Simulation summary

Cu2MoO6 (C2) by DFT-r2SCAN → total magnetic moment per atom 0.00 μB per atom
Cu2SnPS4F (I-4) by r2SCAN+rVV10 → total magnetic moment per atom 0.00 μB per atom
Mg3BiAs2P (P63/mmc) by r2SCAN+rVV10 → total magnetic moment per atom 0.00 μB per atom
HfTcSb (F-43m) by DFT-r2SCAN → total magnetic moment per atom 0.00 μB per atom
Mn4AgAl3 (P4/mmm) by DFT-PBEsol → total magnetic moment per atom 0.00 μB per atom
troilite ferrous sulfide by r2SCAN+rVV10 → total magnetic moment per atom 0.00 μB per atom
GdSc3O6 (P212121) by DFT-r2SCAN (remark: the magnetic order is undecided) → total magnetic moment per atom 0.70 μB per atom
Y2MgZrO6 (R3) by DFT-r2SCAN → total magnetic moment per atom 0.00 μB per atom
HfNi2N (P4/nmm) by DFT-r2SCAN (remark: the magnetic order is undecided) → total magnetic moment per atom 0.21 μB per atom
Bi3RhZrIr3O14 (C2/m) by DFT-r2SCAN (remark: the magnetic order is undecided) → total magnetic moment per atom 0.02 μB per atom
Gd2PdAuSe5 (C2/m) by r2SCAN+rVV10 (remark: the magnetic order is undecided) → total magnetic moment per atom 0.00 μB per atom
Fe8V7O24 (R3) by r2SCAN+U → total magnetic moment per atom 0.74 μB per atom
Co2Ru5 (Cmc21) by DFT-r2SCAN (remark: the magnetic order is undecided) → total magnetic moment per atom 0.56 μB per atom
Hf25Te52 (P-3) by rev-vdW-DF2 → total magnetic moment per atom 0.00 μB per atom
ZnNiSb2O5 (P21/c) by r2SCAN+U+rVV10 (remark: the magnetic order is undecided) → total magnetic moment per atom 0.11 μB per atom
NaTi2Ge2NOF18 (P21) by DFT-r2SCAN → total magnetic moment per atom 0.00 μB per atom